DFT results

chalcopyrite-type NaPN₂
functional: r2SCAN
remark: signs depend on the cell's orientation
second-harmonic coefficient (d14): 3.87 pm/V

orthorhombic BaCd₂ (Imma)
functional: r2SCAN
phonon-limited resistivity at 300 K: 76.0 μΩ cm

orthorhombic Mg₂GaO₂(BO₃) (Pbam), at 600 kelvin
functional: r2SCAN
median speed (heat carriers along the best direction): 3.9 km/s
median lifetime (heat carriers along the best direction): 1.5 ps

trigonal SrVTeO₆ (P312)
functional: r2SCAN and HSE06
static dielectric constant: 11.8